r2SCAN+rVV10 predicts that PbHgSe2 (Amm2) has a density of 8.929 g/cm^3, a mean nearest-neighbour distance of 2.844 angstrom, a cell length a of 4.318 angstrom, a b-axis lattice constant of 4.051 angstrom, a unit-cell parameter c of 12.03 angstrom and a mean Hg-site bond distance (CN = 5) of 2.923 angstrom.